{"compound": "hcp-Ru STGB (112̄3)[11̄00] with Cl solute", "system": "lowest-energy site, one solute atom per 0.83 nm²", "method": "r2SCAN", "shortest Cl-Ru distance from the solute [Å]": 2.30, "Bader charge of the Cl solute [e]": -0.52, "Voronoi volume of the Cl solute [Å³]": 15.5}